Calculated properties

TiNbMo4 [#65]
functional: SG4
near-Fermi-level density of states (DOS, window half-width ≈ 0.2 eV): 0.588 states/eV per atom